Simulation summary

compound; case; functional; remark; result
aqueous-phase rupture of the Si-H bond of the Si model Si(SiH3)F2-H by HF2⁻ accompanied by NH4⁺; extra explicit H2O: 3, etchant: 1 mol/L, preassociated, mechanism: associative; LC-ωPBE-D3(BJ)/SMD//B3LYP-D4; "this method missed its lab check; no saddle was found, so a constrained structure stands in for it"; Gibbs free energy change at 25 °C from the separated reactants to transition state 1 (Si-F bond-forming step) 32.0 kJ mol⁻¹
splitting of the silicon–chlorine bond of Si(SiH3)3–Cl (a cluster mimicking silicon etched with a halogen) by HF2⁻ in water; associative attack at 1 molar etchant, with 4 more water molecules included explicitly; PBE0-D3(BJ)/SMD//B3LYP-D4; "this method missed its lab check; no saddle was found, so a constrained structure stands in for it"; "Gibbs free energy change at 25 °C from the separated reactants to transition state 1 (Si-F bond-forming step) 29.9 kJ mol⁻¹; relative free energy of TS2 at 25 °C (Si-Cl cleavage, separated reactants taken as zero) -6.3 kJ mol⁻¹"
splitting of the Si–Cl bond in Si(SiH3)3–Cl (a cluster mimicking Si after halogen-based etching) by molecular water under aqueous conditions; associative mechanism, in pure water, 2 extra water molecules treated explicitly; PBE0-D3(BJ)/SMD//B3LYP-D4; "this method missed its lab check; no saddle was found, so a constrained structure stands in for it"; Gibbs free energy change at 25 °C from the separated reactants to transition state 1 (Si-O bond-forming step) 26.4 kJ mol⁻¹
aqueous HO2⁻ etch step that breaks the Si-O bond of the SiO2 model cluster Si(OSiH3)3-OH but not the etchant's O-O bond; associative attack at 1 molar etchant, with 3 more water molecules included explicitly; PBE0-D3(BJ)/SMD//B3LYP-D4; this method missed its lab check; "Gibbs free energy change at 25 °C from the separated reactants to transition state 1 (Si-O bond-forming step) 34.2 kJ mol⁻¹; G(first intermediate, adduct) − G(separated reactants) at 25 °C 10.4 kJ mol⁻¹; TS2 free energy referenced to the free reactants (H-transfer step, T = 25 °C) 44.7 kJ mol⁻¹; ΔG of the second intermediate vs. separated reactants (adduct, 25 °C) 43.1 kJ mol⁻¹; Gibbs energy ΔG of the Si–O bond-breaking transition state TS3 at 25 °C referenced to infinitely separated reactants 56.5 kJ mol⁻¹"
the aqueous oxidation of the Al-As bond of AlCl2(H2O)-AsH2 (a cluster model of AlAs) by Br2; 3 further explicit waters, etchant at 1 mol/L, multistep oxidation; LC-ωPBE-D3(BJ)/SMD//B3LYP-D4; "this method missed its lab check; no saddle was found, so a constrained structure stands in for it; includes the metal's uptake of water; the metal may hold too few waters"; ΔG_TS1 vs. separate reactants (As-Br forms, Br-Br breaks, 25 °C) 5.3 kJ mol⁻¹
the aqueous cleavage of the Si-C bond of SiF3-CH2F (a cluster model of a low-k film, as made or after a plasma) by F⁻; 3 further explicit waters, etchant at 1 mol/L, associative path; PBE0-D3(BJ)/SMD//B3LYP-D4; "this method missed its lab check; no saddle was found, so a constrained structure stands in for it"; Gibbs free energy change at 25 °C from the separated reactants to transition state 1 (Si-F bond-forming step) 33.1 kJ mol⁻¹
the aqueous cleavage of the In-P bond of In(OH)2(H2O)-PH2 (a cluster model of InP) by acid hydrolysis with H3O⁺; 3 further explicit waters, etchant at 1 mol/L, hydrolysis; ωB97M-V/C-PCM//B3LYP-D4; "this method missed its lab check; includes the metal's uptake of water; the metal may hold too few waters"; "G(TS1) − G(separated reactants), 3 H transfers, 25 °C 38.5 kJ mol⁻¹; Gibbs free energy of the intermediate (bond intact, no new ligand other than water on the metal) relative to the separated reactants at 25 °C -28.4 kJ mol⁻¹; ΔG_PC relative to isolated reactants (T = 25 °C) -23.8 kJ mol⁻¹"
breaking of the Sc-O bond in a cluster model of Sc2O3, Sc(OH)F(H2O)-OSc(OH)2(H2O), on reaction with HCl in the aqueous phase; reactants plus 3 explicit H2O, preformed etchant complex conc. 1 M, incoming group attaches to the metal first; ωB97M-V/SMD//B3LYP-D4; "this method missed its lab check; includes the metal's uptake of water; the metal may hold too few waters; forms with a further bridge, which can be much lower, were left out"; "Gibbs free energy change at 25 °C from the separated reactants to transition state 1 (Sc-Cl bond-forming step) -111.8 kJ mol⁻¹; free energy at 25 °C of the intermediate with the bond unbroken and a new non-aqua ligand on the metal centre, relative to the isolated reactants -147.7 kJ mol⁻¹; relative free energy of TS2 at 25 °C (Sc-O cleavage, separated reactants taken as zero) -91.7 kJ mol⁻¹"
the aqueous oxidation of the Ge-Si bond of GeH2(OH)-SiH3 (a cluster model of SiGe) by H2SO5; 3 further explicit waters, etchant at 1 mol/L, its parts already together, multistep oxidation; r²SCAN-D4/SMD//B3LYP-D4; "this method missed its lab check; in ωB97M-V/SMD it lies below a neighboring minimum, so is no barrier from that side"; Gibbs energy change at 25 °C on going from the separated reactants to transition state 1 (Si-O formation accompanied by 2 H transfers) 59.2 kJ mol⁻¹
the aqueous cleavage of the Si-Si bond of SiF3-Si(SiH3)2GeH3 (a cluster model of SiGe) by HF2⁻; 3 further explicit waters, etchant at 1 mol/L, associative path; ωB97M-V/C-PCM//B3LYP-D4; "this method missed its lab check; no saddle was found, so a constrained structure stands in for it"; Gibbs free energy change at 25 °C from the separated reactants to transition state 1 (Si-F bond-forming step) 29.2 kJ mol⁻¹
wet-etch step in which aqueous HF2⁻ breaks the Nb-O bond of the Nb2O5 cluster model NbO(OH)2-ONbO(OH)2; 3 additional explicit waters, etchant concentration 1 mol/L, via initial coordination of the entering group to the metal; PBE0-D3(BJ)/SMD//B3LYP-D4; "this method missed its lab check; in ωB97M-V/SMD it lies below a neighboring minimum, so is no barrier from that side; includes the metal's uptake of water; the metal may hold too few waters; forms with a further bridge, which can be much lower, were left out"; relative Gibbs energy of TS1 (Nb-F bond forming and H transfer, 25 °C, separated reactants taken as zero) -7.8 kJ mol⁻¹
the aqueous cleavage of the Sn-O bond of Sn(OH)3-OSn(OH)3 (a cluster model of SnO2) by NH2OH (by its O); 3 further explicit waters, etchant at 1 mol/L, a path on which the metal first binds the new group; PBE0-D3(BJ)/SMD//B3LYP-D4; "this method missed its lab check; includes the metal's uptake of water; the metal may hold too few waters; forms with a further bridge, which can be much lower, were left out"; "relative Gibbs energy of TS1 (Sn-O bond forming and H transfer, 25 °C, separated reactants taken as zero) -64.7 kJ mol⁻¹; free energy at 25 °C of the intermediate with the bond unbroken and a new non-aqua ligand on the metal centre, relative to the isolated reactants -88.5 kJ mol⁻¹; relative free energy of TS2 at 25 °C (Sn-O cleavage, separated reactants taken as zero) -53.5 kJ mol⁻¹; ΔG_PC relative to isolated reactants (T = 25 °C) -56.5 kJ mol⁻¹"
the aqueous cleavage of the Hf-O bond of Hf(OH)3-OHf(OH)3 (a cluster model of HfO2) by oxalic acid; 3 further explicit waters, etchant at 1 mol/L, a path on which the metal first binds the new group; LC-ωPBE-D3(BJ)/SMD//B3LYP-D4; "this method missed its lab check; in ωB97M-V/SMD it lies below a neighboring minimum, so is no barrier from that side; includes the metal's uptake of water; the metal may hold too few waters; forms with a further bridge, which can be much lower, were left out"; Gibbs free energy change at 25 °C from the separated reactants to transition state 1 (Hf-O bond-forming step) -109.1 kJ mol⁻¹
wet-chemical oxidation of the germanium–silicon bond in Ge(OH)3–SiH3 (SiGe cluster model) by aqueous peracetic acid; stepwise oxidative pathway, 1 M etchant, 3 added explicit waters; ωB97M-V/C-PCM//B3LYP-D4; this method missed its lab check; "Gibbs energy of the first transition state relative to the separated reactants (Si-O forms, Ge-Si breaks and 3 H transfers, 25 °C) 73.3 kJ/mol; ΔG(separated reactants → intermediate) for bond cleavage without replacement at 25 °C 4.1 kJ mol⁻¹; Gibbs energy of the second transition state relative to the separated reactants (Ge-O forms, O-O breaks and H transfer, 25 °C) 29.8 kJ/mol"
oxidation of the Si-C bond of the cluster Si(OH)F2-CH2SiH3, modelling SiC or SiCO, by aqueous CH₃COOOH; stepwise oxidative pathway, 1 M etchant, 3 added explicit waters; ωB97M-V/C-PCM//B3LYP-D4; "this method missed its lab check; in ωB97M-V/SMD it lies below a neighboring minimum, so is no barrier from that side"; relative Gibbs energy of TS1 (Si-O bond forming and H transfer, 25 °C, separated reactants taken as zero) 61.7 kJ mol⁻¹
oxidative attack of Br2 on the In–Sb bond of the InCl2(H2O)–SbH2 cluster model of InSb in water; stepwise oxidative pathway, 1 M etchant, 3 added explicit waters; LC-ωPBE-D3(BJ)/SMD//B3LYP-D4; "this method missed its lab check; no saddle was found, so a constrained structure stands in for it; in ωB97M-V/SMD it lies below a neighboring minimum, so is no barrier from that side; includes the metal's uptake of water; the metal may hold too few waters"; ΔG_TS1 vs. separate reactants (Sb-Br forms, Br-Br breaks, 25 °C) 9.7 kJ mol⁻¹